Q: What does PBEsol on HSE06 bands + spin-orbit coupling give for zinc-blende ZnS (F-43m) (-0.75% uniaxial strain along [111])?
A: The electron mobility (directional average, 300 K) is 461.8 cm2/V·s, the electron mobility μ_e in the loading direction at T = 300 K is 453.6 cm2/V·s, the mean transverse electron mobility (⊥ to the loading axis, 300 K) is 465.9 cm2/V·s, the direction-averaged hole drift mobility at 300 K is 58.28 cm2/V·s, the longitudinal hole mobility μ_h (along the stress, T = 300 K) is 104.0 cm2/V·s and the μ_p (⊥ stress, avg., 300 K) is 35.41 cm2/V·s.
When ZnS (cubic, -43m, F-43m) is measured, the electron mobility is 165 cm²/(V s) (300 K, undoped). When unstrained ZnS (β, zincblende, F-43m) is measured, the hole mobility is 10 cm²/(V s).

Q: What does PBEsol on HSE06 bands + spin-orbit coupling give for zinc-blende boron phosphide (at 20 GPa)?
A: The electron mobility (directional average, 300 K) is 1089 cm2/V·s and the direction-averaged hole drift mobility at 300 K is 842.6 cm2/V·s.
When BP (F-43m) at ambient pressure is measured, the electron mobility is 120 cm²/(V s) (300 K, drift mobility, purest material). When BP (sphalerite, F-43m) at ambient pressure is measured, the hole mobility is 70 cm²/(V s) (300 K, low-temperature form).